Simulation summary

crystal	space group	case	functional	remark	result
(10-10)-oriented HfMnSb2 surface	P-3m1, #164	slab thickness = 6.9 Å	r2SCAN	doubtful: it includes the strain energy of another functional's geometry	γ_surf 0.87 J m⁻²
ZnIr2Mg3Si2	P3m1, #156	Cd on the Mg site (next to 4 Ir, 4 Mg and 3 Si), 1 out of 12	r2SCAN	-	substitution energy 0.64 eV
SrCeN2	R-3m	neutral Sr vacancy, 28-atom cell, from the pure elements	HSE06	doubtful: it includes the strain energy of another functional's geometry	energy of formation 5.32 eV
Zr2Sn	I4/mmm	(001) surface, 14.3 Å film	WC	doubtful: it includes the strain energy of another functional's geometry	γ_surf 2.54 J m⁻²
Sr4SiGe3F4	Pm	-	r2SCAN	doubtful	electron effective mass m* 0.11 m_e
pyrite-type palladium difluoride	-	Al on the Pd site, 1 out of 8	PET-OMAD-S (machine-learned potential)	-	substitution energy -7.55 eV
uranous-uranic oxide	Cmmm, #65	-	PBEsol+U	doubtful	electronic DOS in a window of about ±0.4 eV centered on the Fermi energy 0.256 states/eV per atom; near-E_F spin polarization 90.99 %
BaZn2Sb2	P4/nmm	(100) surface, 5.0 Å film	BEEF-vdW	doubtful	electronic DOS in a window of about ±0.2 eV centered on the Fermi energy 0.389 states/eV per atom
(11-20)-oriented BiSnAu surface	P3m1, #156	slab thickness = 10.5 Å	r2SCAN	-	electronic DOS in a window of about ±0.2 eV centered on the Fermi energy 0.403 states/eV per atom
Pb2AcNaSe2S2	Imm2, #44	-	HSE06	-	volume per atom 28.2 A^3/atom
(11-20)-oriented Tl3OAt surface	P6_3/mmc, #194	slab thickness = 10.8 Å	PBEsol	-	electron affinity 3.42 eV
Au2RhY	P4/mmm, #123	neutral Rh vacancy defect, 32-atom supercell	r2SCAN	-	mean radial displacement of the defect's first coordination shell (positive outward) 0.013 Å; largest atomic shift in the host crystal 0.080 Å